Calculated properties

Task: estimate the SevenNet-l3i5 (machine-learned potential) result for the (010) ZrTiSi₂ surface in Pmn2₁ (13.4 Å slab).
Answer: surface formation energy 2.22 J/m²

Q: What does GGA-PBEsol give for N incorporated on the O sublattice in Bi₂O₂Se in I4/mmm (substituted fraction x = 1/10)?
A: The unit-cell parameter a is 3.884 Å, the unit cell dimension c is 12.18 Å, the doped-site bond distance d_avg, averaged over the 4 nearest neighbours is 2.255 Å and the lattice volume change on a per-atom basis is 0.556 %.

Q: What does r²SCAN give for InGaSb₂ in Cm (+2% in-plane biaxial strain, (112̄0)-oriented (pseudocubic {110}))?
A: The density of states within about 0.4 eV of the Fermi energy is 0.029 states/eV per atom.

Q: What does GGA-PBE give for Mn₂ZnAl in P4/mmm?
A: The density of states within about 0.2 eV of the Fermi energy is 0.676 states/eV per atom, the average v_F is 3.759 10⁵ m/s, the spin polarization P close to the Fermi level is -46.59 % and the largest single-site spin moment (m_max) is 2.522 μ_B.

Q: What does GGA-PBE give for As incorporated on the Se sublattice in PbGe₃SeSTe₂ in Pm (substituted fraction x = 1/4)?
A: The unit-cell parameter a is 6.145 Å, the b lattice parameter is 4.108 Å, the unit cell dimension c is 8.658 Å, the doped-site bond distance d_avg, averaged over the 6 nearest neighbours is 2.916 Å and the lattice volume change on a per-atom basis is -0.516 %.

Q: What does rev-vdW-DF2 give for ZrMoSe₂Te₂ in Pm?
A: The calculated VBM–CBM gap is 0.00 eV.

Q: What does GGA-PBEsol give for Zn substituting for Si (site 4 of 4) in HfTiIr2Si4 in Pm (under +2% of biaxial strain in the (001) plane (on the ordered crystal's own axes), 12.5% Zn)?
A: The unit-cell parameter a is 4.782 Å, the b lattice parameter is 3.942 Å, the unit cell dimension c is 6.276 Å, the doped-site bond distance d_avg, averaged over the 9 nearest neighbours is 2.636 Å and the lattice volume change on a per-atom basis is 0.341 %.

Task: estimate the rVV10 result for α-SnO in P4/nmm.
Answer: density of states within about 0.4 eV of the Fermi energy 0.027 states/eV per atom